DFT results

PBEsol gives CrAsS2 (space group C2/m) (on the lattice of CrSbS2) (remark: doubtful: it relaxed to a cell whose proportions differ from the given one's by over 8%) a density of states within about 0.4 eV of the Fermi energy of 0.533 states/eV per atom and a largest atomic spin magnetic moment of 2.638 μ_B.